Simulation summary

transition-state theory on ωB97M-V//r2SCAN+rVV10 gives tris(cyclopentadienyl)lanthanum adsorbed on a full inhibitor layer of aniline (bound by aniline + OH* → C6H6N* + H2O; 4.2 per nm²) on a-HfO2 with a surface OH coverage of 6.7 per nm² (in-plane cell area 1.19 nm², pressure of the gas 10 Pa) (remark: not checked against measurements; one patch of a glass that a learned potential made; with estimated vibrations) a log10 of the equilibrium fractional coverage by the intact molecule at 250 °C, ignoring reactions of -3.5.